Simulation summary

We ran PET-OMAD-S (machine-learned potential) on monoclinic WMo₂AlN₄ (010) (Cm, No. 8) (7.7 Å film) (remark: doubtful: the cell isn't fully relaxed) and found that its surface energy per unit area is 1.46 J m⁻².

We ran PET-MAD-S 1.6 (machine-learned potential) on rhombohedral Sn₄GeSeTe₄ (112̄0) (R3m, No. 160) (6.5 Å film) and found that its surface energy per unit area is 0.40 J m⁻².

When the (001) surface of NiSi (Pmmn) (4.7 Å film) is calculated with DFT (PBEsol), the surface energy per unit area is 1.94 J m⁻².

We ran SevenNet-0 (machine-learned potential) on hexagonal WN (112̄0) (P6̄m2, No. 187) (5.7 Å film) and found that its surface energy per unit area is 1.11 J m⁻².

We ran DFT (PBEsol) on monoclinic NiCu₅ (100) (C2/m, No. 12) (8.2 Å film) and found that its surface energy per unit area is 1.71 J m⁻².

We ran PET-OMat-S (machine-learned potential) on monoclinic Cu₂SnS₃ (010) (11.3 Å film) and found that its surface energy per unit area is 0.40 J m⁻².

When the (111) surface of Li3Sb (Pm-3m) (9.5 Å film) is calculated with DFT-LDA, the surface energy per unit area is 0.51 J m⁻².

We ran DFT-LDA on rhombohedral Al₂O₃ (112̄0) (R3̄, No. 148) (9.7 Å film) (remark: doubtful: it includes the strain energy of another functional's geometry) and found that its surface energy per unit area is 2.25 J m⁻². Experimentally, Al2O3 (phase not stated) has a mean surface energy of 0.905 J/m² (polycrystal).

When orthorhombic RuPdGe₂ (010) (Pmn2₁, No. 31) (5.8 Å film) is calculated with PW91 (remark: doubtful: it includes the strain energy of another functional's geometry), the surface energy per unit area is 1.78 J m⁻².

We ran RPBE on trigonal ordered ZnS₀.₅Se₀.₅ (112̄0) (P3m1, No. 156) (5.9 Å film) (remark: doubtful: it includes the strain energy of another functional's geometry) and found that its surface energy per unit area is 0.22 J m⁻².

We ran PET-OMAD-S (machine-learned potential) on trigonal AlGa₂N₃ (101̄0) (P3̄m1, No. 164) (10.3 Å film) and found that its surface energy per unit area is 3.17 J m⁻².

When trigonal Ta₂NbC₃ (101̄0) (P3̄m1, No. 164) (5.5 Å film) is calculated with DFT (PBE), the surface energy per unit area is 3.24 J m⁻².

We ran DFT (PBEsol) on θ-TaN (112̄0) (8.8 Å film) and found that its surface energy per unit area is 3.46 J m⁻².

When the (11-20) surface of CaCu2ZrSn2 (R3m) (4.5 Å film) is calculated with DFT (PBE), the surface energy per unit area is 1.08 J m⁻².

We ran PET-OMAD-S+D3(BJ) (machine-learned potential) on orthorhombic Ga₂AlAs₃ (010) (Imm2, No. 44) (18.1 Å film) and found that its surface energy per unit area is 0.92 J m⁻².

When the (001) surface of MnAu2 (I4/mmm) (8.6 Å film) is calculated with DFT (PBE) (remark: doubtful: it includes the strain energy of another functional's geometry), the surface energy per unit area is 1.16 J m⁻².

When the (11-20) surface of Al2PAs (R3m) (7.9 Å film) is calculated with DFT-LDA (remark: doubtful: it includes the strain energy of another functional's geometry), the surface energy per unit area is 0.96 J m⁻².

When tetragonal CoAgAl₂ (110) (P4/mmm, No. 123) (8.2 Å film) is calculated with DFT (PBE), the surface energy per unit area is 1.39 J m⁻².

We ran DFT (PBE) on the (010) surface of SiO2 (Cc) (4.4 Å film) and found that its surface energy per unit area is 0.54 J m⁻². Experimentally, SiO2 (phase not stated) has a mean surface energy of 0.2577 J/m² (powder, filler surface in air, sum of dispersion and polar components, gravimetric wetting measurement).

When hexagonal HfMoN₂ (112̄0) (P6̄m2, No. 187) (3.6 Å film) is calculated with DFT (PBEsol), the surface energy per unit area is 1.64 J m⁻².

We ran DFT-LDA on the (10-10) surface of In3Al3P3Sb2As (P31m) (18.9 Å film) (remark: doubtful: it includes the strain energy of another functional's geometry) and found that its surface energy per unit area is 0.40 J m⁻².

We ran DFT (PBEsol) on the (100) surface of FePd2Ni4 (C2/m) (8.5 Å film) and found that its surface energy per unit area is 2.18 J m⁻².

When the (001) surface of FeB-type HfSi (Pnma) (5.2 Å film) is calculated with PET-OMAD-S (machine-learned potential), the surface energy per unit area is 2.31 J m⁻².

We ran DFT (r2SCAN) on rhombohedral LaOF (0001) (R3̄m, No. 166) (20.1 Å film) and found that its surface energy per unit area is 0.92 J m⁻².